{"formula": "As1 S1 Sb1 Te2", "sg": "#12", "xc": "PBE+D3(BJ)", "As–neighbour distance averaged over the 6 closest atoms [angstrom]": 2.870}
{"formula": "InAsSb2Se2Te4", "sg": "Imm2", "xc": "DFT (PBEsol)", "As–neighbour distance averaged over the 6 closest atoms [angstrom]": 2.912}
{"formula": "ordered Ta0.5Nb0.5As", "sg": "#8", "xc": "DFT (r2SCAN)", "As–neighbour distance averaged over the 6 closest atoms [angstrom]": 2.623}